Computed values

Calculations on HfNb3S8 (space group C2/m, No. 12) with PBE+D3(BJ) yield a mean density of states in a window of roughly ±0.4 eV centred on EF of 0.460 states/eV per atom and a ΔE relative to the P-3m1 configuration of 0.522 meV/atom. With WC, we obtain for ordered Hf0.5Zr0.5NbO4 (space group C2/m, No. 12) (remark: doubtful) a mean density of states in a window of roughly ±0.4 eV centred on EF of 0.484 states/eV per atom. With optB88-vdW, we obtain for Cu3Au-type MnPt3 (spin-unpolarized) a mean density of states in a window of roughly ±0.4 eV centred on EF of 2.017 states/eV per atom and a ΔE vs. FM start of 1347 meV per Mn atom. With LDA, we obtain for Ti3CN2 (space group P-3m1, No. 164) a mean density of states in a window of roughly ±0.4 eV centred on EF of 0.344 states/eV per atom.